Within DFT (PBE), Sc3Al2N5 (space group R-3m) (+1.6% biaxial strain in the (0001) plane) is found to have a m_h* (harmonic average over directions) of 0.444 m_e, an energy relative to the unstrained structure of 8.076 meV atom⁻¹ and an average in-plane stress (tensile positive) of 7.844 GPa.

Within DFT (PBE), Fe₂Co₄InPb (space group R-3m, rhombohedral) is found to have a net magnetization of 1.4 μB per atom.

InSc₃N₄ (space group Pmm2, orthorhombic) was studied in DFT (r2SCAN), where its d_max from Sc to its first coordination shell equals 2.277 angstrom.

Within RPBE, copper (space group Im-3m, cubic) is found to have a N(E) within ~0.2 eV of E_F of 0.300 states/eV per atom and a mean Fermi velocity ⟨v_F⟩ of 10.91 10⁵ m/s.

W₃VS₆Se₂ (space group P3m1, trigonal) was studied in DFT (LDA), where its net magnetization equals 0.0 μB per atom.

Na₂ZnVF₇ (space group Imma, orthorhombic) was studied in PBE+U, where its maximum spin magnetic moment on a single atom equals 1.900 Bohr magnetons.

Within DFT (PBEsol), cadmium metastannate (space group R32, rhombohedral) (uniaxial strain ∥ [1-100]: +2.25%, transverse dimensions constant) (remark: doubtful) is found to have a m_h* (harmonic average over directions) of 1.740 m_e.

Within DFT (r2SCAN), NbW₂Mo₃ (space group Cmm2, orthorhombic) is found to have a d_max from Mo to its first coordination shell of 3.230 angstrom.